formula, symmetry, functional, remark, result
RuPdSi2, "P2_1, no. 4", PET-OMat-S (machine-learned potential), -, atomic volume 13 Å^3/atom
BaSnO2F2, "R3m, no. 160", PBEsol, doubtful: it includes the strain energy of another functional's geometry, ΔEf -2.4 eV per atom